DFT results

GaAs (F-43m) at 6.25% C occupancy of the As site (1.4×10²¹ C atoms per cm³), periodic array of neutral dopants, at the undoped r2SCAN lattice, site symmetry -43m | r2SCAN (remark: not checked against measurements) | mean nearest-neighbour distance of carbon 2.056 Å | displacement of the C atom from its ideal lattice site 0.00 Å | average nearest-neighbor distance of the replaced atom in the undoped crystal 2.454 Å
gaseous WCl4(OH)⁻, triplet, anion of: tetrachloro(hydroxo)tungsten | ωB97X-D3(BJ) | maximum Hirshfeld net spin (α − β) at any one chlorine centre 0.12 | Hirshfeld spin population of the OH ligand 0.05
4H-SiC, fluorine substitutional on carbon complexed with a nitrogen substitutional on carbon, 4H polytype, charge -1, spin 1/2, on the hexagonal site of C and the quasi-cubic site of C, about C1 symmetry, nucleus: Si with 3 C at 1.89 to 1.94 Å, 2.97 Å from the atom with the most spin | DD-PBE0 on HSE06 geometries (remark: the isotropic part lacks core polarization) | ²⁹Si isotropic hyperfine coupling constant -270 MHz | anisotropic ²⁹Si hyperfine constant b (A∥ = a + 2b) -18.6 MHz
bare Cu(111) substrate, ordered monolayer of the phosphonic acid C4H11O3P (R-PO(OH)2 → RPO3* + H2, R = butyl), 3.64 molecules per nm², 1 per cell | rev-vdW-DF2 | number of gauche defects in the chains 0 per cell | mean molecule–substrate bond count 5 per molecule | mean molecule–substrate oxygen–copper bond distance 2.09 Å
an O vacancy in amorphous In-Ga-Zn oxide (In:Ga:Zn = 1:1:4), 156-atom sample no. 2 | r2SCAN (remark: a learned potential made the glass; not checked against measurements) | all-O-site mean energy relative to the global minimum found, q = +2, each site only locally optimized 1.55 eV | standard deviation of the energy among all O sites at charge state +2 after local relaxation only 0.75 eV
wurtzite GaN with Mg on 12.5% of the cation sites and Ti on 12.5% of the cation sites, stress-free, one quasi-random Ga36Mg6Ti6N48 cell | r2SCAN (remark: not checked against measurements) | open-circuit longitudinal sound velocity along the c axis 7.71 km s⁻¹
dissociative electron attachment to gas-phase GeBrI3 yielding GeI3⁻ + Br | r2SCAN-D4//ωB97X-D3(BJ) (remark: not checked against measurements) | 0 K thermochemical limit for the reaction -0.79 eV
tantalum adatom on the Si termination of CuAl2-type Ta2Si(211), top atoms shifted to the lowest form found in the cut's own cell | RPBE + transition-state theory with r2SCAN vibrations (remark: the same calculation in r2SCAN missed its lab check on pure metals' adatoms; this form of the face wouldn't be stable in equilibrium) | log10 of the [-111]-direction defect diffusion coefficient in cm²/s at 300 °C -13.9 | log10 surface mass diffusivity δD [cm³/s], stoichiometric crystal, [-111] direction, 100 °C -38.2 | log10 surface mass diffusivity δD [cm³/s], stoichiometric crystal, [-111] direction, 300 °C -28.5 | log10 surface mass diffusivity δD [cm³/s], stoichiometric crystal, [-111] direction, 400 °C -25.8
gaseous InCl2, name: indium dichloride | ωB97M-V//ωB97X-D3(BJ) | change in cation energy upon geometry optimization from the neutral structure -1.04 eV | energy of the relaxed anion relative to the anion at the neutral geometry -0.60 eV
CH3NCH2/t-WSi2(112) (Si-terminated) | rev-vdW-DF2 (remark: this method missed its lab check; the surface itself rearranges) | adsorbate binding energy (negative = attractive) -1.72 eV | ΔE_f (vs. CH4(g), NH3(g), H2(g)) 1.39 eV
the second intermediate in the aqueous cleavage of the Si-O bond of Si(OH)F2-OSi(OH)3 (a cluster model of SiO2) by water (helped by H3PO4), 3 further explicit waters, etchant at 1 mol/L, associative path; at this point: adduct | ωB97M-V/SMD//B3LYP-D4 | WBI of the Si–O bond to the leaving group 0.66 | central Si atomic charge (IAO) 1.96 e | IAO-derived partial atomic charge on the O being displaced -1.02 e
alpha-Al2O3 (R-3c), Ga on Al's site next to interstitial H, charge -1, atom: Al with 1 H at 1.75 Å and 6 O at 1.87 to 2.09 Å, 1.8 Å from the defect | HSE06 ΔSCF on r2SCAN geometries (remark: such values missed their lab check, which had only other elements) | Al 2p core-level binding energy shift from the defect-free crystal -0.30 eV